First-principles data

WIr5 [Amm2] by OFR2 (remark: doubtful: it includes the strain energy of another functional's geometry) → formation energy -0.2 eV per atom
VSnO₄ [Pmc2₁, no. 26] by HSE06 (remark: doubtful: it includes the strain energy of another functional's geometry) → formation energy -2.0 eV per atom
AgAuSn₈ [C222, no. 21] by rVV10 (remark: doubtful: it includes the strain energy of another functional's geometry) → formation energy 0.0 eV per atom
Co₂Pt₂PdMn₂Ni [C2/m, no. 12] by PBEsol → formation energy -0.1 eV per atom
Sc₂CuO₄ [I4/mmm, no. 139] by RPA@r2SCAN (remark: doubtful: it includes the strain energy of another functional's geometry) → formation energy -2.7 eV per atom
MgPtGa [P6̄2m, no. 189] by HSE06 (remark: doubtful: it includes the strain energy of another functional's geometry) → formation energy -0.8 eV per atom
CrVO4-type aluminum phosphate by LDA (remark: doubtful: it includes the strain energy of another functional's geometry) → formation energy -2.9 eV per atom [lab value: AlPO4 (phase not stated): formation enthalpy -1733.8 kJ/mol (single crystal, 298 K)]
Pb₂SnMg₂Se₅ [I4mm, no. 107] by HSE06 (remark: doubtful: it includes the strain energy of another functional's geometry) → formation energy -0.8 eV per atom
Cu₃SbTe₄ [C2/m, no. 12] by WC (remark: doubtful: it includes the strain energy of another functional's geometry) → formation energy 0.1 eV per atom
VWMnGe [F4̄3m, no. 216] by MACE-MPA-0 (machine-learned potential) (remark: not the ground state) → formation energy 0.1 eV per atom
Ag₆Cu₂Zn [Fmmm, no. 69] by PBEsol → formation energy 0.0 eV per atom
AlSc6InN8 [C2/m] by r2SCAN → formation energy -1.8 eV per atom
Cs₃RbGa₄H₄ [Pm, no. 6] by SevenNet-0 (machine-learned potential) → formation energy -0.3 eV per atom
Mg2CdZnO4 [Pm] by PBEsol → formation energy -2.0 eV per atom
PbCdTeSe [P4/mmm] by r2SCAN → formation energy -0.5 eV per atom
VSn₂PtTe₈ [P3̄m1, no. 164] by TM (remark: doubtful: it includes the strain energy of another functional's geometry) → formation energy -0.2 eV per atom
W2FePt9 [P4/mmm] by HSE06 → formation energy -0.3 eV per atom
RbHg₂AlTe₄ [I222, no. 23] by HSE06 → formation energy -0.6 eV per atom
C10H8N2 [P21/c] by r2SCAN+rVV10+SOC → formation energy 0.1 eV per atom
AuSn₂Bi [R3̄m, no. 166] by BLYP → formation energy 0.1 eV per atom
CdMg₃O₄ [R3̄m, no. 166] by RPA@r2SCAN → formation energy -2.6 eV per atom
AgCu₃In₃ [I4mm, no. 107] by PBEsol → formation energy 0.1 eV per atom
Sc₆GeTe₄S [C2/m, no. 12] by optB88-vdW (remark: doubtful: it includes the strain energy of another functional's geometry) → formation energy -1.3 eV per atom
Sc₄GaC₂Bi [P6̄m2, no. 187] by PET-OMat-S (machine-learned potential) → formation energy -0.6 eV per atom